First-principles data

## InGaZnO4 in the amorphous phase, O atom (neighbours Ga at 1.84 Å (which has 4 O), Ga at 1.88 Å (4 O), In at 2.29 Å (6 O), Zn at 2.39 Å (5 O); 3.27 Å from the defect) at interstitial H (charge -1; as H on metal; nearest metals Ga at 1.5 Å, Zn at 2.3 Å, Ga at 2.5 Å, Ga at 2.9 Å and Zn at 3.0 Å)
HSE06 on r²SCAN geometries results
remark: such values missed their lab check; a learned potential made the glass; the structure isn't a minimum in HSE06; usually not the lowest form at this charge; the sign means little, as η is near 1
¹⁷O quadrupolar coupling constant C_Q: -3.72 MHz
quadrupolar asymmetry: 0.91

## amorphous In-Ga-Zn-O (In:Ga:Zn = 5:1:3), O atom (bonded to 1 In and 2 Zn; 3.45 Å from the defect) at an O vacancy holding one H (charge +1; as H on metal; the missing O was bonded to 1 Ga and 2 Zn; nearest metals Ga at 1.8 Å, Zn at 2.0 Å, Zn at 2.3 Å, Zn at 2.9 Å and Zn at 3.2 Å)
HSE06 on r²SCAN geometries results
remark: such values missed their lab check; a learned potential made the glass
¹⁷O quadrupolar coupling constant C_Q: -2.10 MHz

## amorphous In-Ga-Zn-O (In:Ga:Zn = 3:1:2), O atom (bonded to 2 In and 1 Zn; 3.54 Å from the defect) at an O vacancy (charge 0; the missing O was bonded to 2 In and 2 Zn; nearest metals Zn at 1.7 Å, In at 2.0 Å, Zn at 2.3 Å, In at 2.5 Å and In at 3.2 Å)
LAK on r²SCAN geometries results
remark: such values missed their lab check; a learned potential made the glass; it may ionize in a larger cell
¹⁷O quadrupolar coupling constant C_Q: 3.12 MHz

## amorphous In-Ga-Zn-O (In:Ga:Zn = 2:1:2), O atom (bonded to 1 Ga and 2 Zn; 2.77 Å from the defect) at an O vacancy (charge +2; the missing O was bonded to 2 In and 1 Zn; nearest metals In at 2.1 Å, In at 2.4 Å, Zn at 2.7 Å, Ga at 3.1 Å and Zn at 3.4 Å)
DFT (r2SCAN) results
remark: such values missed their lab check; a learned potential made the glass
¹⁷O quadrupolar coupling constant C_Q: 4.66 MHz
quadrupolar asymmetry: 0.26